Computed values

formula	space group	functional	remark	highest zone-center phonon [cm⁻¹]
ZnAl2SnO6	P-3m1	r2SCAN+D3(BJ)	without LO-TO splitting	933